{"formula": "orthorhombic K₄SiGeP₄", "sg": "I222", "case": "+2% axial strain in the [001] direction", "xc": "GGA-PBEsol", "lowest zone-center optical phonon frequency (negative if imaginary) [1/cm]": 76.66, "relative permittivity ε_r (electronic contribution, averaged over directions)": 5.900, "polarization-averaged long-wavelength refractive index": 2.429}
{"formula": "LiNbO3-type ZnGeO3", "sg": "R3c", "xc": "HSE", "ρ_calc [g/cm³]": 6.527, "⟨d_NN⟩ [Å]": 1.891, "a [Å]": 5.012, "lattice constant c [Å]": 13.05, "average distance between Ge and its 3 nearest neighbours [Å]": 1.868}